First-principles data

r2SCAN ΔSCF on r2SCAN+rVV10 geometries gives a C atom (bonded to H, O and C, and to 2 Mo of the surface) of intact adsorbed butanal on Mo(110) surface with a 1/2 ML (2×1) oxygen overlayer in threefold sites (coverage 0.89 per nm²) (remark: its lab check passed, but had no case like this) a C 1s binding energy (referenced to the Fermi level, calibrated to one measured line) of 284.83 eV.